## InGaZnO₄ in the amorphous phase, O atom (bonded to 1 Ga and 3 Zn; 3.41 Å from the defect) at interstitial H (charge -1; as a hydroxyl; nearest metals Zn at 2.3 Å, Ga at 2.4 Å, Zn at 2.6 Å, Ga at 2.7 Å and Zn at 2.7 Å)
HSE06 on r2SCAN geometries results
remark: such values missed their lab check; a learned potential made the glass; the structure isn't a minimum in HSE06; it may ionize in a larger cell; metals trap two of the electrons, and in HSE06 such forms are almost never as stable as charge +1; includes a lasting rearrangement of the glass
¹⁷O QCC (C_Q): 3.01 MHz